Simulation summary

MgGeTi2O6 in R3 by HSE → computed band gap 2.72 eV